Computed values

According to r2SCAN meta-GGA, Pb₂SeS (No. 166) has a bulk modulus B of 54 GPa.
At the r2SCAN meta-GGA level, Sn₇Pd₂Sr₃ (No. 65) shows a bulk modulus B of 56 GPa.
According to r2SCAN+rVV10, MgBeSn2Sb4 (I-4) has a bulk modulus B of 47 GPa.
According to r2SCAN+U, HfNiF₆ (No. 148) has a bulk modulus B of 15 GPa.